{"formula": "gas-phase ion-pair formation e⁻ + GeCl3(NMe2) → GeCl3⁻ + NMe2⁺ + e⁻", "xc": "B2GP-PLYP-D3(BJ)//ωB97X-D3(BJ)", "remark": "not checked against measurements; a ground state's spin is unsure; the ion is taken intact, though it has a lower isomer", "thermochemical threshold at 0 K [eV]": 8.15}
{"formula": "Ta2LaLi2O7", "sg": "#139", "case": "r2SCAN-optimized geometry", "xc": "PBEsol + Boltzmann transport with a constant relaxation time", "remark": "the same calculation in r2SCAN missed its lab check on Hall coefficients for a constant mean free path; the mean Hall coefficient's sign depends on the scattering that is assumed; so anisotropic that a polycrystal's value can lie far from the mean; numerically unsure, as it hardly conducts in one direction", "weak-field ordinary Hall coefficient at 295 K with the magnetic field along the a axis [×10⁻¹⁰ m³/C]": 14.0, "ordinary part of the weak-field Hall coefficient at 295 K for H//c (RH < 0 if electron-like) [×10⁻¹⁰ m³/C]": -8.89, "direction-averaged ordinary low-field Hall coefficient RH at 295 K (negative for electrons) [×10⁻¹⁰ m³/C]": 6.35}
{"formula": "0.50 ML O/Mo(110) in the (2×1) phase (3-fold hollow sites)", "case": "reaction Hf(NMe2)4 → Hf(NMe2)3* + NMe2* (Hf(NMe2)4 = tetrakis(dimethylamido)hafnium), supercell area of 1.12 nm²", "xc": "RPBE//r²SCAN+rVV10", "remark": "r2SCAN+rVV10 missed its lab check on barriers; from a constrained structure, not a true saddle", "transition-state level, with the zero of energy at the separated reactants [eV]": 0.96}
{"formula": "the gas-phase reaction P(NHMe)3 → PH(NHMe)2 + HN=CH2", "xc": "ωB97M(2)//PBE0-D3(BJ)", "remark": "not checked against measurements", "one-step enthalpic barrier at 298 K [kJ/mol]": 280.5}